DFT results

r2SCAN ΔSCF on r2SCAN+rVV10 geometries predicts that a surface Al atom (bonded to 3 N and F; 1.8 Å below the adsorbate-free surface's top heavy atom) beside intact adsorbed CO on AlN(0001), with three F for every four top Al atoms (coverage 1.00 per nm²) (remark: its lab check passed, but had no case like this; the slab has an unscreened polarization field; a bond of the surface opens) has a final-state (screening) part of the Al 2p3/2 shift (relative to the substrate's own line) of 0.27 eV.